DFT results

| formula | space group | system | theory | result |
|---|---|---|---|---|
| Ni₄LuAs₂ | P4₂/mnm | - | DFT-r2SCAN | mass per unit volume 9.81 g/cm³; energy above the lowest-energy combination of other phases -6 meV per atom; cohesive energy Ec 4.72 eV atom⁻¹; Fermi-level density of states 0.64 per eV per atom |
| Bi₃AsSe₃ | P2₁/m | - | r2SCAN with independent particles and HSE06's gap | polarization anisotropy of the absorption onset 0.31 eV; high-frequency dielectric constant ε∞ in the independent-particle approximation 19.13; photovoltaic efficiency limit for an absorber thickness of 500 nm 28.5 %; α at λ = 589 nm 51.11 per μm |
| GaZn₂AgSe₄ | I4̄2m | - | DFT-HSE06 | highest principal lattice thermal conductivity at 300 K from the Peierls–Boltzmann equation with the HSE06 hybrid functional 3.67 W m-1 K-1 |
| AgK₂P | Cmcm | temperature: 300, mass of: Ag, mass: 197.0 | Boltzmann equation in r2SCAN, with Ag's mass set to 197 | relative coherence contribution to the lattice thermal conductivity at 300 K (BTE, r2SCAN, one element's mass changed) 6.97 %; r2SCAN BTE 4ph share of heat-carrying phonon scattering at T = 300 K with mass substitution on one element 11.6 %; phonon mean free path at 50% cumulative lattice thermal conductivity at 300 K (BTE, r2SCAN, one element's mass changed) 13.3 nm; r2SCAN phonon thermal conductivity in the a direction at 300 K from Boltzmann transport theory with one element's mass artificially altered 1.41 W m-1 K-1; b-axis lattice thermal conductivity at 300 K (BTE, r2SCAN) with the atomic mass of one element changed 1.27 W m-1 K-1; κL along c at 300 K (r2SCAN BTE, mass of one atomic species changed) 1.74 W m-1 K-1 |
| Bi₂BaO₆(21̄1̄2) surface | P3̄1m | - | DFT-r2SCAN | specific surface energy 0.84 J/m^2 |
| IrBa₃N₃(202̄1) surface | P6₃/m | - | DFT-r2SCAN | specific surface energy 0.58 J/m^2 |
| kravtsovite (Ag₂PdS) | - | (530)-oriented surface | r2SCAN+rVV10 | specific surface energy 0.96 J/m^2 |
| YPSe₄ | P1̄ | - | DFT-HSE06 | calculated band gap Eg 1.78 eV |